Relaxed structures from a DFT study of Ni on In's site at the P core of the 30° Shockley partial in InP (F-43m)

They can include metastable forms and reference structures, such as a clean host or a free molecule. Learned potentials proposed many of the starting structures, and made any amorphous part.

The defect in the dipole's cell (In287NiP288, charge -1, net moment 2 μB), relaxed in r2SCAN:
576
Lattice="22.3452 -20.4671 0.9988 21.172 20.4671 -0.9253 0 0 16.707" pbc="T T T"
P 13.007 9.786 -0.406
In 27.568 7.252 -0.251
In 15.436 10.63 -0.274
In 29.944 10.75 -0.322
P 17.892 6.378 -0.227
P 25.159 6.388 -0.192
In 20.312 7.222 -0.19
P 20.285 9.779 -0.204
P 27.551 9.811 -0.248
In 22.702 10.627 -0.198
P 15.469 13.192 -0.247
P 22.705 13.183 -0.157
In 17.895 14.042 -0.168
In 25.118 14.028 -0.19
In 25.225 3.831 -0.134
P 17.967 16.601 -0.074
P 25.136 16.585 -0.107
In 20.393 17.468 -0.051
In 15.833 0.407 0.032
In 22.94 0.417 0.022
P 13.506 -0.544 0.135
In 27.996 -2.978 0.234
In 13.45 -3.128 0.287
P 30.529 -7.23 0.391
Ni 11.134 -6.598 0.401
P 32.976 -3.74 0.369
In 32.949 -6.32 0.484
P 11.207 -4.332 0.495
P 8.939 -7.178 0.688
In 6.361 -3.022 0.749
In 35.417 -2.924 0.851
P 6.402 -0.455 0.878
In 4.072 0.463 0.999
P 42.965 -0.44 1.104
In 40.57 0.426 1.17
P 4.413 3 1.247
P 35.62 -0.391 1.282
In 6.871 3.813 1.308
P 6.926 6.375 1.421
In 35.923 3.9 1.519
P 9.993 -0.713 1.634
P 35.964 6.45 1.555
In 9.362 7.199 1.616
P 11.89 2.898 1.717
P 33.52 3.133 1.69
In 31.147 7.309 1.703
P 31.13 9.846 1.735
In 11.796 10.671 1.664
In 14.297 3.811 1.842
P 14.243 6.373 1.763
P 28.765 6.394 1.83
P 16.655 9.782 1.825
In 26.319 10.63 1.84
In 28.827 3.835 1.889
P 21.526 6.375 1.904
In 16.668 7.223 1.851
In 23.939 7.224 1.894
P 23.908 9.779 1.887
In 19.076 10.631 1.883
P 19.095 13.19 1.924
P 26.311 13.182 1.886
In 21.514 14.042 1.941
P 31.264 -0.451 1.98
P 19.181 2.971 1.952
P 26.429 2.972 1.958
In 21.594 3.819 1.968
P 21.569 16.601 2.034
In 23.985 17.462 2.006
P 24.175 -0.442 2.108
In 12.243 0.377 2.133
In 19.337 0.42 2.13
In 26.575 0.418 2.071
P 16.939 -0.435 2.182
P 19.53 -17.481 2.298
In 21.937 -16.619 2.25
P 22.005 -14.06 2.334
In 24.421 -13.212 2.34
In 21.985 -6.393 2.336
P 21.926 -3.838 2.26
In 17.074 -2.993 2.288
In 24.338 -2.993 2.268
In 33.509 0.667 2.333
In 17.195 -13.183 2.395
P 24.444 -10.652 2.369
P 17.195 -10.632 2.42
In 19.601 -9.792 2.371
In 26.865 -9.81 2.415
P 12.186 -7.16 2.36
P 19.575 -7.236 2.351
P 26.856 -7.25 2.383
In 14.629 -6.423 2.394
P 14.688 -3.859 2.394
P 29.232 -3.839 2.355
In 9.993 -3.212 2.424
In 31.652 -2.948 2.394
In 12.343 -9.705 2.527
In 29.278 -6.396 2.459
P 31.729 -10.69 2.56
P 34.165 -7.22 2.6
In 7.552 -6.458 2.695
In 36.6 -6.398 2.829
P 7.562 -3.9 2.788
In 7.854 0.39 2.804
P 36.66 -3.838 2.922
In 39.107 -3.006 3.021
P 2.979 -0.442 3.104
P 39.37 -0.456 3.24
In 0.592 0.434 3.164
In 36.98 0.382 3.352
P 8.144 2.904 3.378
P 37.096 2.967 3.57
In 34.76 7.311 3.647
In 10.596 3.712 3.744
P 10.587 6.3 3.726
In 32.38 3.997 3.806
P 32.341 6.524 3.795
In 13.002 7.208 3.833
P 13.007 9.784 3.772
In 29.927 10.669 3.832
In 27.558 7.241 3.919
P 27.524 9.794 3.924
In 15.433 10.636 3.903
P 15.458 13.2 3.931
P 15.525 2.964 3.969
P 30.036 2.972 3.964
In 17.951 3.813 4.026
In 25.217 3.823 4.038
P 17.889 6.372 3.952
P 25.152 6.379 3.981
In 20.309 7.221 3.988
P 20.289 9.78 3.972
In 22.706 10.633 3.978
P 22.72 13.193 4.02
In 17.885 14.042 4.014
In 25.135 14.049 3.985
In 30.122 0.394 4.107
P 22.814 2.968 4.063
P 17.945 16.601 4.117
P 25.195 16.612 4.068
In 20.368 17.463 4.131
P 27.732 -0.451 4.197
P 20.577 -0.441 4.204
In 15.653 0.416 4.234
In 22.971 0.415 4.187
P 23.133 -17.474 4.337
In 25.555 -16.616 4.341
In 20.707 -2.995 4.341
In 18.316 -16.623 4.395
P 25.63 -14.057 4.433
In 20.793 -13.207 4.427
P 23.203 -7.244 4.431
In 18.331 -6.398 4.425
P 18.305 -3.842 4.37
P 25.563 -3.848 4.376
In 27.982 -2.993 4.418
P 13.219 -0.447 4.367
P 18.386 -14.061 4.47
In 28.057 -13.217 4.499
P 28.093 -10.652 4.515
P 20.809 -10.648 4.458
In 15.981 -9.786 4.513
In 23.223 -9.802 4.453
P 15.92 -7.238 4.468
In 25.623 -6.404 4.46
P 32.991 -3.728 4.543
In 13.462 -3.005 4.463
P 13.571 -10.609 4.581
In 30.52 -9.799 4.628
P 30.534 -7.225 4.567
In 11.127 -6.389 4.573
In 32.954 -6.312 4.659
P 11.052 -3.79 4.679
P 8.73 -7.251 4.804
In 6.446 -3.01 4.909
In 35.458 -2.965 5.022
P 6.743 -0.446 5.001
In 4.301 0.421 5.138
In 33.594 0.66 5.132
P 42.884 -0.443 5.294
In 40.495 0.43 5.374
P 4.449 2.979 5.412
P 35.841 -0.466 5.485
In 6.892 3.804 5.46
P 6.937 6.37 5.582
In 35.947 3.915 5.671
P 35.964 6.466 5.726
In 9.367 7.2 5.784
In 11.797 10.673 5.839
P 11.843 2.881 5.926
P 33.564 3.111 5.864
P 14.232 6.357 5.945
In 31.139 7.306 5.903
P 31.126 9.846 5.916
In 14.274 3.79 6.032
In 28.814 3.835 6.032
P 28.756 6.392 6.003
In 16.659 7.215 6.027
P 16.651 9.777 5.999
In 26.315 10.621 6.021
P 19.19 2.973 6.127
P 26.417 2.969 6.131
In 21.602 3.819 6.144
P 21.528 6.375 6.08
In 23.941 7.221 6.069
P 23.904 9.776 6.064
In 19.075 10.626 6.058
P 19.099 13.186 6.097
P 26.303 13.175 6.07
In 21.516 14.043 6.114
P 31.471 -0.379 6.182
P 21.577 16.602 6.199
In 23.99 17.474 6.163
P 16.966 -0.44 6.279
P 24.146 -0.448 6.3
In 19.359 0.421 6.266
In 26.537 0.415 6.271
In 21.922 -16.615 6.429
P 21.918 -3.841 6.444
In 17.092 -2.995 6.449
In 24.331 -2.999 6.449
P 19.512 -17.478 6.475
P 21.999 -14.057 6.511
In 24.414 -13.201 6.518
P 24.445 -10.643 6.545
In 19.599 -9.789 6.548
P 19.558 -7.234 6.52
In 21.973 -6.397 6.51
P 14.704 -3.861 6.528
P 29.259 -3.816 6.529
In 17.199 -13.18 6.568
P 17.191 -10.628 6.598
In 26.868 -9.801 6.594
P 26.865 -7.239 6.559
In 14.741 -6.42 6.582
In 29.29 -6.379 6.635
In 31.682 -2.904 6.569
In 12.102 0.391 6.56
P 31.731 -10.69 6.734
In 12.373 -9.812 6.692
P 12.34 -7.268 6.66
P 34.163 -7.218 6.777
In 7.537 -6.457 6.914
In 9.934 -3.118 6.904
In 36.598 -6.4 7.02
P 7.53 -3.909 7.006
P 36.647 -3.842 7.129
In 39.087 -2.989 7.211
P 3.01 -0.429 7.193
In 7.689 0.437 7.233
In 0.614 0.435 7.281
P 39.309 -0.436 7.464
In 36.917 0.466 7.605
P 8.094 2.96 7.582
P 9.935 -0.641 7.743
P 37.092 3.024 7.759
In 34.758 7.292 7.838
In 10.564 3.739 7.943
P 10.578 6.32 7.906
P 13.008 9.79 7.948
In 32.364 3.911 7.956
P 32.35 6.463 7.965
In 12.999 7.216 8.01
In 29.914 10.645 8.021
P 15.556 2.973 8.142
P 29.998 3.002 8.131
P 17.896 6.387 8.127
In 27.552 7.222 8.102
P 27.516 9.777 8.104
In 15.438 10.632 8.08
P 15.471 13.194 8.108
In 30.177 0.455 8.212
P 22.812 2.966 8.245
In 17.968 3.834 8.197
In 25.219 3.819 8.22
P 25.144 6.374 8.161
In 20.317 7.227 8.164
P 20.288 9.783 8.151
In 22.704 10.629 8.157
P 22.707 13.185 8.2
In 17.898 14.044 8.188
In 25.118 14.033 8.17
P 25.135 16.59 8.247
P 27.783 -0.435 8.343
P 17.967 16.602 8.28
In 20.393 17.469 8.304
P 20.534 -0.434 8.392
In 15.857 0.437 8.386
In 22.938 0.412 8.376
P 23.14 -17.475 8.501
In 25.564 -16.617 8.499
P 25.574 -3.84 8.55
In 20.696 -2.988 8.52
P 13.522 -0.485 8.492
In 18.326 -16.612 8.581
P 18.386 -14.053 8.648
P 25.633 -14.059 8.598
In 20.794 -13.202 8.606
P 20.812 -10.643 8.632
In 23.226 -9.798 8.631
P 23.207 -7.24 8.602
In 18.352 -6.392 8.617
In 25.627 -6.398 8.632
P 18.291 -3.834 8.554
In 13.549 -3.044 8.643
In 27.994 -2.98 8.586
In 28.063 -13.228 8.666
P 28.093 -10.66 8.689
In 15.978 -9.791 8.697
P 15.945 -7.236 8.682
P 30.53 -7.23 8.744
P 32.976 -3.739 8.723
P 13.568 -10.621 8.794
In 30.519 -9.804 8.803
In 11.182 -6.573 8.827
In 32.95 -6.319 8.837
P 11.227 -4.056 8.847
P 8.741 -7.282 8.989
In 6.355 -3.012 9.099
In 35.417 -2.921 9.204
P 6.398 -0.446 9.231
In 4.066 0.464 9.352
P 42.965 -0.439 9.458
In 40.57 0.428 9.523
P 35.62 -0.388 9.634
P 4.41 3.001 9.601
In 6.863 3.827 9.661
P 6.924 6.385 9.775
In 35.922 3.904 9.876
P 35.96 6.456 9.919
P 9.981 -0.651 9.987
P 33.519 3.136 10.047
In 9.363 7.202 9.971
In 11.797 10.673 10.018
P 11.894 2.917 10.073
P 14.246 6.382 10.117
In 31.148 7.298 10.063
P 31.132 9.84 10.095
In 14.304 3.822 10.198
In 28.828 3.831 10.244
P 28.764 6.39 10.185
In 16.672 7.228 10.206
P 16.657 9.787 10.18
P 23.91 9.781 10.242
In 19.08 10.634 10.239
In 26.322 10.628 10.203
P 26.322 13.184 10.243
P 31.265 -0.449 10.334
P 19.184 2.975 10.307
P 26.428 2.97 10.312
In 21.597 3.822 10.323
P 21.527 6.377 10.259
In 23.941 7.225 10.251
P 19.102 13.193 10.28
In 21.522 14.043 10.303
In 26.575 0.416 10.425
P 21.571 16.602 10.389
In 23.985 17.464 10.363
P 16.946 -0.43 10.537
P 24.175 -0.442 10.462
In 12.247 0.402 10.497
In 19.344 0.424 10.486
In 21.936 -16.618 10.603
P 21.926 -3.838 10.613
In 24.339 -2.994 10.621
P 19.529 -17.479 10.65
P 22.004 -14.059 10.686
In 17.194 -13.187 10.749
In 24.42 -13.211 10.693
P 24.443 -10.651 10.721
In 19.603 -9.791 10.724
P 19.579 -7.236 10.701
P 26.853 -7.25 10.734
In 21.989 -6.394 10.686
P 29.232 -3.838 10.709
In 17.097 -2.986 10.65
In 31.652 -2.947 10.747
In 33.509 0.669 10.688
P 17.196 -10.635 10.774
In 26.865 -9.81 10.768
In 14.746 -6.411 10.791
In 29.276 -6.396 10.811
P 14.707 -3.851 10.759
In 9.974 -3.119 10.843
P 31.729 -10.688 10.915
In 12.378 -9.808 10.924
P 12.351 -7.262 10.97
P 34.165 -7.218 10.954
In 7.558 -6.441 11.102
P 7.566 -3.888 11.137
In 36.6 -6.396 11.183
In 7.835 0.418 11.161
P 36.659 -3.837 11.275
In 39.107 -3.005 11.375
P 2.979 -0.441 11.461
In 0.591 0.434 11.519
P 39.371 -0.455 11.593
In 36.98 0.383 11.705
P 8.139 2.922 11.732
P 37.096 2.967 11.925
In 34.766 7.304 12.029
In 10.596 3.716 12.103
P 10.587 6.304 12.082
P 13.008 9.785 12.127
In 32.38 4.002 12.165
P 32.342 6.529 12.159
In 13.002 7.21 12.188
In 29.939 10.673 12.205
P 15.527 2.967 12.323
P 30.037 2.975 12.321
P 17.891 6.374 12.306
P 25.156 6.382 12.336
In 20.312 7.224 12.343
In 27.562 7.245 12.277
P 20.293 9.783 12.327
P 27.534 9.799 12.282
In 15.433 10.637 12.258
In 22.711 10.636 12.336
P 15.458 13.201 12.284
P 22.817 2.971 12.418
In 17.953 3.816 12.38
In 25.22 3.826 12.393
P 22.739 13.196 12.379
In 17.885 14.043 12.368
In 25.161 14.048 12.358
P 25.2 16.612 12.422
In 22.974 0.419 12.542
In 30.123 0.396 12.462
P 17.946 16.601 12.47
In 20.369 17.464 12.485
P 20.581 -0.438 12.56
P 27.733 -0.449 12.551
In 15.656 0.418 12.589
P 23.132 -17.473 12.69
In 18.317 -16.623 12.749
In 25.554 -16.615 12.696
P 18.315 -3.84 12.733
P 25.563 -3.847 12.73
In 20.714 -2.991 12.698
P 13.222 -0.445 12.72
P 18.386 -14.061 12.824
P 25.629 -14.056 12.787
In 20.793 -13.206 12.781
P 20.81 -10.647 12.812
In 23.224 -9.8 12.807
P 23.205 -7.242 12.785
In 18.371 -6.395 12.796
In 25.624 -6.403 12.813
In 13.475 -3.002 12.835
In 27.982 -2.992 12.772
In 28.056 -13.215 12.856
P 28.092 -10.651 12.87
In 15.992 -9.793 12.875
P 15.975 -7.245 12.86
P 30.533 -7.224 12.92
P 32.99 -3.728 12.896
P 13.586 -10.619 13
In 30.519 -9.798 12.982
In 32.953 -6.312 13.013
In 11.162 -6.38 13.097
P 11.063 -3.783 13.051
P 8.756 -7.246 13.184
In 6.451 -3.012 13.273
In 35.458 -2.965 13.375
P 6.744 -0.448 13.354
In 4.303 0.421 13.495
In 33.594 0.661 13.487
P 42.885 -0.443 13.649
In 40.495 0.431 13.727
P 35.841 -0.466 13.838
P 4.449 2.978 13.767
In 6.892 3.802 13.823
P 6.936 6.368 13.94
In 35.95 3.908 14.031
P 35.973 6.456 14.096
In 9.366 7.2 14.14
P 33.565 3.11 14.219
In 11.796 10.673 14.193
P 11.84 2.866 14.281
P 14.23 6.351 14.299
In 31.145 7.336 14.266
P 31.14 9.874 14.289
In 14.269 3.782 14.387
In 28.818 3.846 14.388
P 21.532 6.377 14.435
P 28.766 6.405 14.359
In 16.657 7.212 14.381
In 23.945 7.225 14.425
P 16.651 9.775 14.352
P 23.913 9.78 14.42
In 19.074 10.625 14.412
In 26.325 10.629 14.384
P 19.099 13.185 14.448
P 26.348 13.18 14.437
P 31.471 -0.379 14.536
P 19.191 2.974 14.481
P 26.422 2.976 14.486
In 21.603 3.822 14.499
In 21.517 14.042 14.465
In 23.993 17.472 14.519
P 16.967 -0.441 14.633
In 19.358 0.423 14.622
In 26.54 0.421 14.626
P 21.579 16.602 14.551
P 24.15 -0.444 14.655
P 19.512 -17.478 14.829
In 21.923 -16.615 14.783
P 21.924 -3.838 14.8
In 17.087 -2.995 14.809
In 24.335 -2.995 14.804
P 21.999 -14.057 14.864
In 17.203 -13.18 14.927
In 24.414 -13.201 14.872
P 24.445 -10.642 14.899
In 19.604 -9.789 14.906
In 26.868 -9.8 14.949
P 19.576 -7.234 14.892
P 26.865 -7.239 14.913
In 14.723 -6.427 14.94
In 21.986 -6.394 14.871
P 14.706 -3.866 14.892
P 29.259 -3.815 14.882
In 31.682 -2.903 14.923
In 12.098 0.371 14.922
P 17.198 -10.629 14.961
In 29.289 -6.379 14.989
P 31.73 -10.69 15.088
In 12.371 -9.713 15.084
P 34.162 -7.219 15.131
P 12.32 -7.17 15.224
In 7.608 -6.469 15.349
In 9.963 -3.196 15.322
In 36.597 -6.4 15.373
P 7.533 -3.917 15.362
P 36.647 -3.843 15.482
P 3.011 -0.43 15.548
In 39.087 -2.991 15.564
In 0.616 0.434 15.635
In 7.706 0.409 15.589
P 39.311 -0.439 15.817
P 8.101 2.939 15.935
In 36.919 0.46 15.96
P 9.944 -0.697 16.098
P 37.097 3.015 16.115
In 34.756 7.31 16.194
In 10.566 3.732 16.296
In 32.365 3.917 16.309
P 10.577 6.314 16.26
P 32.353 6.468 16.319
In 12.998 7.212 16.364
P 15.546 2.951 16.496
P 30 3.006 16.484
In 30.178 0.458 16.566
P 22.817 2.972 16.598
In 17.957 3.822 16.551
P 20.536 -0.432 16.745
P 27.785 -0.433 16.697
P 23.141 -17.475 16.855
In 18.328 -16.613 16.936
In 25.565 -16.618 16.854
P 18.291 -3.833 16.91
P 25.576 -3.839 16.904
In 20.695 -2.986 16.875
P 18.391 -14.054 17.005
P 25.633 -14.06 16.952
In 20.797 -13.203 16.962
In 28.064 -13.23 17.023
P 28.093 -10.662 17.044
P 20.816 -10.645 16.989
In 23.228 -9.798 16.987
P 15.941 -7.229 17.041
P 23.212 -7.24 16.963
In 18.344 -6.392 16.977
In 25.63 -6.396 16.989
In 15.972 -9.78 17.053
P 13.565 -10.609 17.153
In 30.518 -9.805 17.157
